Computed values

[SevenNet-l3i5 (machine-learned potential)] InGa2Al3Sb6 (Cm) (remark: without LO-TO splitting): highest-frequency Γ mode without LO–TO splitting = 273 cm⁻¹
[PET-OMAD-S (machine-learned potential)] LiRuCd2 (Fm-3m) (remark: without LO-TO splitting): highest-frequency Γ mode without LO–TO splitting = 337 cm⁻¹
[PET-MAD-S 1.6 (machine-learned potential)] SnSi5Ge6 (C2), +2% biaxial strain in the (010) plane, other dimensions held (remark: without LO-TO splitting): highest-frequency Γ mode without LO–TO splitting = 384 cm⁻¹
[PET-OMat-S (machine-learned potential)] Ti4TaNb2Al9 (Pmmm) (remark: without LO-TO splitting): highest-frequency Γ mode without LO–TO splitting = 328 cm⁻¹